Computed values

Formula, System, Functional, Remark, Result
hydroxylated hexagonal La2O3(0001) with a surface OH concentration of 10.0 × 10¹⁴ cm⁻², "C atom (in C7H12HfNO; bonded to 3 H and N; one of 2 alike) of the adsorbed product of the step O-Hf(C5H5)(NMe2)2* + H2O → O-Hf(C5H5)(NMe2)(OH)* + HNMe2 (earlier: HfCp(NMe2)3 binds at O-H and loses NMe2 as HNMe2), coverage 0.83 per nm²", HSE06 ΔSCF on r2SCAN+rVV10 geometries, "its lab check passed, but had no case like this; one of several forms of this termination; the surface is metastable, as it has a lower form; the product may have lower forms; a little less sure, as it converged slowly", "core-level C 1s binding energy (from the vacuum level of the adsorbate-free surface, calibrated to one measured line) 289.29 eV"
clean Cu2O(111), "C atom (in C5H8N2; bonded to 2 N, and to O of the surface) of reacted 1,3-dimethylimidazol-2-ylidene (turned into C5H8N2O (with O from the slab, with no bond to the surface)), coverage 0.81 per nm²", HSE06 ΔSCF on r2SCAN+rVV10 geometries, "its lab check passed, but had no case like this; another termination may be more stable; the surface is metastable, as it has a lower form; includes a rearrangement of the slab; other products may be lower; less sure, as electrons probably drifted into a level that the hole pulls down", "core-level C 1s binding energy (from the vacuum level of the adsorbate-free surface, calibrated to one measured line) 293.95 eV"
bare anatase TiO2(101), "C atom (bonded to O and 2 C) of intact adsorbed hexafluoroacetylacetone (enol), coverage 0.86 per nm²", HSE06 ΔSCF on r2SCAN+rVV10 geometries, "its lab check passed, but had no case like this; at best metastable, as a reacted form is lower", "core-level C 1s binding energy (from the vacuum level of the adsorbate-free surface, calibrated to one measured line) 292.12 eV"
bare Al(111), "C atom (in C2H4; bonded to 2 H and C, and to Al of the surface; one of 2 alike) of the adsorbed product of the step Et* → CH2=CH2* + H* (earlier: Et is adsorbed alone), coverage 0.91 per nm²", PBEsol ΔSCF on r2SCAN+rVV10 geometries, "its lab check passed, but had no case like this; the product may have lower forms", "core-level C 1s binding energy (from the Fermi level, calibrated to one measured line) 283.29 eV"
amorphous Al2O3 with 7.2 OH groups/nm², "C atom (bonded to N and 3 C) of intact adsorbed Ta(NtBu)(NEt2)3, coverage 0.45 per nm²", PBEsol ΔSCF on r2SCAN+rVV10 geometries, "its lab check passed, but had no case like this; one small patch, and a learned potential made the glass; the surface is metastable, as it has a lower form; at best metastable, as a reacted form is lower", "core-level C 1s binding energy (from the vacuum level of the adsorbate-free surface, calibrated to one measured line) 290.39 eV"
fluorinated monoclinic HfO2(-111) surface (18.3 F/nm²), "C atom (bonded to 2 O and C) of intact adsorbed EtCOOH, coverage 0.76 per nm²", r2SCAN ΔSCF on r2SCAN+rVV10 geometries, "its lab check passed, but had no case like this; the surface is metastable, as it has a lower form; a bond of the surface opens; less sure, as electrons probably drifted into a level that the hole pulls down", "core-level C 1s binding energy (from the vacuum level of the adsorbate-free surface, calibrated to one measured line) 296.03 eV"
clean (110) surface of tantalum, "C atom (in C2H5Zn; bonded to 2 H, C and Zn) of reacted ZnEt2 (split into C2H5Zn (on Ta) and C2H5 (on Ta)), coverage 0.81 per nm²", PBEsol ΔSCF on r2SCAN+rVV10 geometries, "its lab check passed, but had no case like this; other products may be lower; a charge-transfer final state, so the main line may lie higher", "core-level C 1s binding energy (from the Fermi level, calibrated to one measured line) 283.28 eV"
TMS-functionalized α-cristobalite SiO2(101) with 2.4 O-TMS and 2.4 OH per nm², "C atom (in a molecule with no bond to the surface; bonded to 3 H and C; one of 8 alike) of intact adsorbed Hf(NEt2)4, coverage 0.61 per nm²", PBEsol ΔSCF on r2SCAN+rVV10 geometries, "its lab check passed, but had no case like this; one of several forms of this termination", "core-level C 1s binding energy (from the vacuum level of the adsorbate-free surface, calibrated to one measured line) 289.35 eV"
"hydroxylated β-Ga2O3(010) (5.8 terminal OH/nm², 5.8 bridging OH/nm²)", "C atom (in C2H6GaO; bonded to 3 H and O) of the adsorbed product of the step O-GaMe2* + N2O → O-GaMe(OMe)* + N2 (earlier: GaMe3 binds at O-H and loses Me as CH4), coverage 0.73 per nm²", PBEsol ΔSCF on r2SCAN+rVV10 geometries, "its lab check passed, but had no case like this; the product may have lower forms", "core-level C 1s binding energy (from the vacuum level of the adsorbate-free surface, calibrated to one measured line) 291.21 eV"
hydroxylated (-111) surface of monoclinic ZrO2 with 4.5 bridging OH groups per nm², "C atom (bonded to 3 H and O; one of 3 alike) of intact adsorbed Si(nPr)(OMe)3, coverage 0.75 per nm²", PBEsol ΔSCF on r2SCAN+rVV10 geometries, "its lab check passed, but had no case like this; a bond of the surface opens", "core-level C 1s binding energy (from the vacuum level of the adsorbate-free surface, calibrated to one measured line) 291.58 eV"
"bare, unpassivated (001) surface of the C54 polymorph of TiSi2", "C atom (bonded to 3 H and Zn, and to Ti of the surface; one of 2 alike) of intact adsorbed ZnMe2, coverage 0.64 per nm²", r2SCAN ΔSCF on r2SCAN+rVV10 geometries, "its lab check passed, but had no case like this; the thin slab distorts; the surface is metastable, as it has a lower form", "core-level C 1s binding energy (from the Fermi level, calibrated to one measured line) 283.94 eV"
clean (0001) surface of cobalt, "C atom (bonded to H and 2 N; C-N 1.32 to 1.34 Å) of intact adsorbed 1,2,4-triazole, coverage 1.19 per nm²", r2SCAN ΔSCF on r2SCAN+rVV10 geometries, "its lab check passed, but had no case like this; a charge-transfer final state, so the main line may lie higher", "core-level C 1s binding energy (from the Fermi level, calibrated to one measured line) 286.35 eV"